Compound & Space group & Theory & Density of electronic states g(E) within roughly 0.2 eV on either side of the Fermi level [states/eV per atom] \\
\hline
hexagonal Al1 La6 Te2 & P$\bar{6}$2m & MS-PBEl & 1.241 \\